Calculated properties

Compound, Space group, Method, Density-of-states mass of conduction electrons [mₑ], Effective density of states at the conduction band edge at room temperature [per cm³], Splitting between the lowest and second-lowest conduction bands [eV], Valence-band density-of-states effective mass [mₑ], Valence band effective density of states N_v at room temperature [per cm³], VB1–VB2 splitting [eV]
barium tetrafluorobromate, "I-4, tetragonal", r2SCAN meta-GGA, 8.6, 6.3e+20, 0.05, 31, 4.3e+21, 0.00